First-principles data

| Crystal | Symmetry | Functional | max. long-lived d moment (PM state) [Bohr magnetons] | Maximum equal-time d-shell moment [Bohr magnetons] |
|---|---|---|---|---|
| Mo2ZnO4 | Fd-3m | PBEsol+DMFT | 0.467 | 1.786 |